First-principles data

monoclinic MoTi2GeSi5 [C2, #5]
functional: DFT-PBEsol
resistivity at 300 K: 17.1 μΩ cm

hexagonal CuLa2Si3 [P-6m2, #187]
functional: DFT (r2SCAN)
resistivity at 300 K: 35.2 μΩ cm

orthorhombic GaLa3Mg2 [Cmmm, #65]
functional: DFT (r2SCAN)
resistivity at 300 K: 158.2 μΩ cm

orthorhombic Zn2Ni3La [Cmmm, #65]
functional: DFT-PBEsol
resistivity at 300 K: 22.9 μΩ cm

tetragonal PdTa2 [P4/nmm, #129]
functional: DFT (r2SCAN)
resistivity at 300 K: 22.6 μΩ cm

orthorhombic V6CN5 [Amm2, #38], in the Ta6CN5 lattice
functional: DFT (r2SCAN)
resistivity at 300 K: 49.3 μΩ cm

CaZrIr2 [P4/mmm]
functional: DFT-PBEsol
resistivity at 300 K: 4.7 μΩ cm

Ti2CB [P-3m1]
functional: DFT (r2SCAN)
resistivity at 300 K: 13.7 μΩ cm

TiNb2Si2 [P4/mbm]
functional: DFT-PBEsol
resistivity at 300 K: 27.4 μΩ cm

rhombohedral W5Ta2 [R-3m, #166]
functional: DFT (r2SCAN)
resistivity at 300 K: 4.8 μΩ cm

hexagonal SnZr2N [P63/mmc, #194]
functional: DFT-PBEsol
resistivity at 300 K: 16.2 μΩ cm

cubic InCu2 [Fd-3m, #227]
functional: DFT-PBEsol
resistivity at 300 K: 7.1 μΩ cm